e + C$_5$F$_{12}$ → F + CF$_3$CF$_2$CF$_2$CF$_2$CF$_2$+ + 2e (dissociative ionization, gas phase), parent molecule: perfluoropentane / ωB97M-V//ωB97X-D3(BJ) / E$_{th}$ (thermochemical, 0 K): 14.08 eV
Ti(NH)F* → TiF* + NH* on N/Ti-terminated TiN(100) / rev-vdW-DF2 (remark: this method puts whole depositions too far uphill) / reaction energy at infinite separation of the adsorbed species: 2.40 eV
tetragonal HfNi$_2$Si$_2$ (I4/mmm) / r2SCAN+SOC (remark: not checked against measurements) / total EPC strength λ: 0.304 / transport electron-phonon coupling constant λ$_{tr}$ along a: 0.328 / transport EPC constant λ$_{tr}$ (c axis): 0.343 / ω$_{log}$: 19.0 meV
MnP-type nickel monosilicide (Pnma), F at an interstitial site, in the lowest form on its migration path / RPBE (remark: a rival form or path lies close; not checked against measurements) / Ω$_{rel}$: 17.2 Å3
Yb-doped wurtzite GaN with Yb on 4.17% of cation sites, stress-free, one quasi-random Ga46Yb2N48 cell / r²SCAN (remark: the same calculation in r2SCAN+rVV10 missed its lab check) / ordinary component of the high-frequency dielectric tensor, E ⊥ c: 5.45 / ε∞ (E ∥ c): 5.60
B at the coincidence interface of Mo(110) with N-terminated wurtzite AlN(000-1), one solute atom per 0.84 nm², matched at 6:5 surface cells, rotated by 19.5°, AlN strained by 1.4% and -0.6% / r²SCAN (remark: not checked against measurements; an idealized interface, with no sites tried inside the AlN; includes a transfer of charge that parted faces wouldn't have) / ΔE$_{FS}$ of an interstitial solute, bulk Mo site to AlN fracture surface (negative if bound): -5.64 eV
antipolar HfO$_2$ (orthorhombic, Pbca, No. 61) with site occupancies of 3.12% La (cation) and 1.56% F (anion), stress-free, one quasi-random Hf31LaO63F cell / r2SCAN+rVV10 / cell volume per cation: 33.29 Å3
Hf$_{0.75}$Zr$_{0.25}$O$_2$ (polar orthorhombic Pca2₁) doped with Ga on 6.25% of the cation sublattice and charge-balanced by vacancies on 1.56% of O sites, stress-free, one quasi-random Hf23Zr7Ga2O63 cell / GGA-PBEsol (remark: not checked against measurements) / lattice constant a: 5.231 Å / lattice constant b: 5.014 Å / cell length c: 5.047 Å
the gas-phase dissociative electron attachment e⁻ + SiH2=NH → SiHNH + H⁻, parent molecule: silanimine / r2SCAN-D4//ωB97X-D3(BJ) (remark: not checked against measurements) / E$_{th}$ (thermochemical, 0 K): 2.55 eV
hexagonal SiC (silicon carbide) (P6$_3$mc), (10-11) surface, 4H polytype, 15.5 Å slab, relaxed in the 1×1 cell, cut between atomic planes 0.48 Å apart, with Si outermost on one side and C on the other, on the side cut with C outermost, for the outermost C atom / r²SCAN (remark: may depend on the slab's thickness) / outward relaxation relative to the bulk-terminated position: -0.05 Å / in-plane shift Δr$_∥$ from the bulk lattice site: 0.95 Å / QTAIM atomic charge: -2.00 e / shortest C-Si interatomic distance: 1.833 Å / local magnetic moment: 0.47 Bohr magnetons
the gas-phase dissociative electron attachment e⁻ + TaCl3(NEtMe) → TaCl3 + NEtMe⁻ / r2SCAN-D4//ωB97X-D3(BJ) (remark: not checked against measurements; a ground state's spin is unsure) / E$_{th}$ (thermochemical, 0 K): 3.20 eV
layered hexagonal AlN doped with 8.33 cat% Sc, held flat, clamped to the wurtzite phase's (0001) plane at +1% biaxial strain, one quasi-random Al44Sc4N48 cell / HSE06 on r2SCAN+rVV10 geometries (remark: not checked against measurements) / relative energy (wurtzite film = 0): 301.8 meV per formula unit
amorphous Ga2O3, Ga atom (bonded to 4 O at 1.85 to 1.91 Å), defect-free, quenched sample 4 / r²SCAN (remark: such values missed their lab check; a learned potential made the glass) / quadrupole interaction constant C_Q of the ⁷¹Ga nucleus: -9.3 MHz / quadrupolar asymmetry: 0.77
aqueous [TaO(C2H4NO2)(OH)2(H2O)], distorted octahedral, singlet, ligand bound by 1 amine N and 1 carboxyl O; ligand, in any protonation state: glycinate / ωB97M-V/SMD//B3LYP-D4 with no outer waters / Ta–O(carboxy) WBI: 0.51 / Wiberg bond index between Ta and the amine N of the ligand: 0.37 / Ta–oxo Wiberg bond index: 1.74 / WBO(Ta–OH): 0.86 / Ta–OH2 Wiberg bond index: 0.20
bond scission of adsorbed CHCHCH$_2$O that gives CCHCH$_2$O* and H* on cobalt (0001) / r2SCAN+rVV10//rev-vdW-DF2 (remark: the same calculation in rev-vdW-DF2 missed its lab check) / activation energy from the adsorbed reactant: 0.24 eV
Si(001)-(2×1):H, reaction AsH3(g) + H* → AsH2* + H2(g) (exchange with a surface group; the two bonds swap partners) at a surface Si atom, 2.36 nm² cell / r2SCAN+rVV10 / As–Si distance for the bond formed in the reaction, in the product: 2.38 Å
gaseous HfCl4(CO), name: carbonyltetrachlorohafnium / binary-encounter-Bethe (BEB) theory on Hartree-Fock orbitals with an ωB97M-V threshold (remark: not checked against measurements; Hartree-Fock's electronic state may differ from DFT's) / electron-impact ionisation rate coefficient for Maxwellian electrons at kT = 2 eV: 2.1e-16 m³/s / electron-impact ionisation rate coefficient for Maxwellian electrons at kT = 3 eV: 2.4e-15 m³/s / electron-impact ionisation rate coefficient for Maxwellian electrons at kT = 5 eV: 1.9e-14 m³/s / electron-impact ionisation rate coefficient for Maxwellian electrons at kT = 10 eV: 1.1e-13 m³/s
non-crystalline SiO$_2$ with 4.1 surface OH groups per square nanometer, reaction Mo(cht)(CO)3 → Mo(cht)(CO)2* + CO (Mo(cht)(CO)3 = tricarbonyl(cycloheptatriene)molybdenum) at a full inhibitor layer of butylphosphonic acid (bound by BuPO3H2 + OH* → PC4H10O3* + H2O; 3.4 per nm²), 1.45 nm² cell, gas at 10 Pa / transition-state theory on optB88-vdW//r2SCAN+rVV10 (remark: not checked against measurements; from a constrained structure, not a true saddle; one patch of a glass that a learned potential made; the final products' energy is unknown; the slab has a lower form; with estimated vibrations) / log10 of the site-normalised net rate (s⁻¹) at 150 °C, parallel reactions not considered: -37.2 / log10 of the site-normalised net rate (s⁻¹) at 250 °C, parallel reactions not considered: -30.4 / log10 of the site-normalised net rate (s⁻¹) at 350 °C, parallel reactions not considered: -25.7
gaseous tris(dimethylamido)(isopropyl)tin (Sn(iPr)(NMe2)3), C atom (bonded to H, 2 C and Sn), isolated molecule / HSE06 ΔSCF on r2SCAN+rVV10 geometries / E$_B$(C 1s) (E$_{vac}$ = 0, calibrated to one experimental line): 290.03 eV / C 1s binding energy shift relative to C bonded to 4 H in gas-phase CH$_4$: -0.81 eV
aqueous reaction with reactants CH$_3$C(O)OOH and Si(OH)$_2$(GeH$_3$)$_2$ and products CH$_3$COOH and Si(OH)$_2$(GeH$_3$)(OGeH$_3$), undissociated molecules at 1 mol/L in pure water, no explicit solvent / LC-ωPBE-D3(BJ)/SMD//B3LYP-D4 (remark: checked against only a few measurements) / G(products) − G(reactants) at 25 °C: -467.8 kJ mol⁻¹
CCHO(ads) on Mo(111) / r2SCAN+rVV10//rev-vdW-DF2 (remark: the same calculation in rev-vdW-DF2 missed its lab check) / formation energy E$_f$ with respect to gaseous CH$_4$, H$_2$O and H$_2$: 1.21 eV
wurtzite zinc oxide, O-site C, with the pure elements as reservoirs / HSE (remark: not checked against measurements) / formation energy for E$_F$ in the middle of the band gap: 7.44 eV / stable charge state q at midgap E$_F$: 3 e / formation energy (charge +4, Fermi level at VBM): 2.87 eV / formation energy (charge +3, Fermi level at VBM): 3.63 eV / formation energy (charge 0, Fermi level at VBM): 7.88 eV / formation energy (charge -1, Fermi level at VBM): 10.08 eV
wurtzite cadmium selenide, Cd-site P / r2SCAN+rVV10 with HSE06 band edges (remark: spin-orbit coupling matters here, and is left out; a charge may not be stable) / (2+/+) defect level above the top of the valence band: 0.25 eV / (2+/+) defect level below the bottom of the conduction band: 1.34 eV
amorphous In-Ga-Zn-O (In:Ga:Zn = 1:1:4), Zn atom (bonded to 4 O and 1 H; to 4 O without the defect; 1.89 Å from the defect) at an O vacancy holding one H (charge +1; as H on metal; the missing O was bonded to 2 Ga and 1 Zn; nearest metals Zn at 1.9 Å, Ga at 1.9 Å, Ga at 1.9 Å, Ga at 3.2 Å and Ga at 3.4 Å) / HSE06 on r2SCAN geometries (remark: such values missed their lab check; a learned potential made the glass) / ⁶⁷Zn quadrupole coupling C_Q (eQV_zz/h): -16.1 MHz
wurtzite Al0.75Sc0.25N with La on 8.33% of the cation sites, (0001) film at -3% biaxial strain, one quasi-random Al32Sc12La4N48 cell, uniform polarization reversal through the layered hexagonal structure / r2SCAN+rVV10 / average anion displacement relative to the cations: 1.271 Å / average effective charge carried by an anion during switching: -2.89 e
amorphous In-Ga-Zn-O (In:Ga:Zn = 1:2:1), O atom (neighbours Ga at 1.82 Å (which has 4 O), Zn at 1.97 Å (4 O), In at 2.15 Å (6 O); 2.62 Å from the defect) at an O vacancy holding one H (charge -1; as H on metal; the missing O was bonded to 1 In, 1 Ga and 1 Zn; nearest metals In at 2.0 Å, Zn at 2.1 Å, Ga at 2.6 Å, Ga at 3.2 Å and Zn at 3.5 Å) / LAK on r2SCAN geometries (remark: such values missed their lab check; a learned potential made the glass; metals trap two of the electrons, and in HSE06 such forms are almost never as stable as charge +1; includes a lasting rearrangement of the glass; the sign means little, as η is near 1) / nuclear quadrupole coupling constant C_Q of ¹⁷O: -3.56 MHz / quadrupolar asymmetry: 0.97
cubic Ru (ruthenium) (Fm-3m), substitutional Pt on the Ru site at the (111) intrinsic stacking fault / r2SCAN (VASP) (remark: this method missed its lab check) / change in fault energy per 1% of sites, estimated for a dilute random solid solution: 24.7 mJ/m²
wurtzite beryllium oxide (P6$_3$mc), O-site P / r²SCAN / d$_{NN}$(P–O) at q = +5: 1.61 Å / P displacement from the ideal lattice site, charge state +5: 1.36 Å / d$_{NN}$(P–O) at q = +2: 1.76 Å / P displacement from the ideal lattice site, charge state +2: 0.42 Å / d$_{NN}$(P–Be) at q = +1: 1.92 Å / P displacement from the ideal lattice site, charge state +1: 0.29 Å
bare Cu(111) slab, (diisopropylamino)silane adsorbed on a full inhibitor layer of butanethiol (bound by BuSH → C4H9S* + ½ H2; 6.1 per nm²), less one molecule per cell,, 1.48 nm² cell, gas at 10 Pa / transition-state theory on r2SCAN+rVV10 (remark: not checked against measurements; with estimated vibrations) / base-10 logarithm of the equilibrium fractional coverage of the intact adsorbate at 250 °C, without reactions: -9.3
gas-phase reaction Zr(NEt2)4 + NH3 → Zr(NH2)(NEt2)3 + HNEt2 / PBE0-D3(BJ) (remark: not checked against measurements) / molar enthalpy of reaction, Δ_rH_m, at 298 K: 0.8 kJ mol⁻¹ / reaction entropy at 298 K and 1 bar: 44 J/(mol K)
gas-phase reaction SiMe2(OMe)2 + NH3 → SiMe2(NH2)(OMe) + MeOH / PBE0-D3(BJ) (remark: not checked against measurements) / molar enthalpy of reaction, Δ_rH_m, at 298 K: 47.0 kJ mol⁻¹ / reaction entropy at 298 K and 1 bar: 23 J/(mol K)
added Pd atom in a-Ta$_4$N$_5$, relaxed from the largest voids, mean over sites / r²SCAN (remark: not checked against measurements; a learned potential made the glass; the glass settled further at some sites) / E$_{sol}$ (ref. bulk Pd): 0.55 eV